Computed values

crystal  space group  method  CIELAB lightness L*  a* value  b*  CIELAB chroma
ZnSn  P63/mmc  r2SCAN  90  6  -3  7